compound  space group  system  functional  work function [eV]
AuGa  -  (10-10) film, about 10 Å thick, with Si for the outermost Ga  vdW-DF-cx  4.71
(110) LaAgZn2 surface  Fm-3m, No. 225  7.2 Å thick film  PBEsol  3.35
(110) PdZn5 surface  Amm2, No. 38  4.6 Å thick film  HSE06  4.43
(100) TiV3 surface  P4/nmm, No. 129  4.5 Å thick film  PBEsol  3.70
MgTaRh2  I4/mmm  (100) surface, 6.3 Å film  HISS  4.45
(010) Ti2Se3 surface  P2_1/m, No. 11  3.5 Å thick film  r2SCAN+D3(BJ)  4.93
(100) Ca6IrAg5 surface  Cmmm, No. 65  7.6 Å thick film  N12  2.64
PtCuAl  F-43m  (110) surface, 10.2 Å film  optB88-vdW  4.77
Nb2VC2  -  slab model of the (001) surface, film thickness ~11 Å, plane indexed on the ordered lattice, Ta replacing the outermost V atoms  PBEsol  3.19
(100) Ba6Au2Al surface  Fmmm, No. 69  11.4 Å thick film  r2SCAN+SOC  2.43
(001) Sc3Se surface  Cmcm, No. 63  4.2 Å thick film  PBEsol  3.21
(110) FeCoPt4Ni4 surface  P4mm, No. 99  7.5 Å thick film  HSE06  4.67